{"compound": "Ir2VSi", "space_group": "P4/mmm", "method": "r2SCAN meta-GGA", "unscreened Drude plasma frequency ħω_p [eV]": 4.66, "solar absorptance of an opaque sample [%]": 49, "visible light transmittance of a 10 nm film [%]": 17, "absorptive part ε_2 of the interband dielectric function averaged from 800 to 2500 nm": 15}
{"compound": "InCdSbSe", "space_group": "R3m", "method": "r2SCAN+rVV10", "number of electrons in occupied 4d states per Cd atom": 10, "Cd 4d-band center vs. VBM (occupied states) [eV]": -8.85, "number of electrons in occupied 5s states per In atom": 1.1, "In 5s-band center vs. VBM (occupied states) [eV]": -6.09, "number of electrons in occupied 5p states per In atom": 1.8, "number of electrons in occupied 5s states per Sb atom": 1.5}
{"compound": "Sn3Au2Sr", "space_group": "C2/m", "method": "r2SCAN meta-GGA", "product of resistivity and electron mean free path along the least favourable axis [×10⁻¹⁶ Ω m²]": 36.4}
{"compound": "ScLi2RbSb2", "space_group": "P-3m1", "method": "r2SCAN+rVV10", "number of electrons in occupied 4p states per Rb atom": 6.0, "Rb 4p-band center vs. VBM (occupied states) [eV]": -12.11, "number of electrons in occupied 3d states per Sc atom": 1.7, "Sc 3d-band center vs. VBM (occupied states) [eV]": -2.01, "number of electrons in occupied 5s states per Sb atom": 1.6, "Sb 5s-band center vs. VBM (occupied states) [eV]": -8.98}
{"compound": "CrPrTeO6", "space_group": "P-31c", "method": "r2SCAN+U", "bulk modulus B [GPa]": 152}
{"compound": "ordered NiSb0.5As0.5", "space_group": "Pbcm", "method": "r2SCAN meta-GGA", "lightness (L*)": 81, "a* (CIELAB colour)": 0.00, "b*": 20, "C* (CIELAB color)": 20}
{"compound": "Li3VO4·8H2O", "space_group": "P1", "method": "r2SCAN+rVV10", "C45 [GPa]": 0.4, "C46 [GPa]": 0.2, "C56 [GPa]": 0.2}
{"compound": "TbYSi2O7", "space_group": "C2", "method": "HSE06 hybrid DFT", "remark": "4f levels left out", "calculated E_g [eV]": 6.54}
{"compound": "Rh10GeAs4", "space_group": "R-3m", "method": "r2SCAN meta-GGA", "ε_2 at 3 eV excluding the intraband (Drude) term": 9.7, "ε_2 at 5 eV excluding the intraband (Drude) term": 10}
{"compound": "Sr8As5Cl", "space_group": "I-4", "method": "r2SCAN+rVV10", "E(VB) − E(VB−1) [eV]": 0.00}
{"compound": "ordered VBr0.5Cl1.5", "space_group": "C2/m", "method": "r2SCAN+U+rVV10", "effective hole mass parallel to b [m0]": 3.1, "m_h* along c [m0]": 6.2}
{"compound": "Hg2AgCs2Br8", "space_group": "C2/m", "method": "r2SCAN+rVV10", "DOS(E_F) (with SOC) [per eV per atom]": 0.17}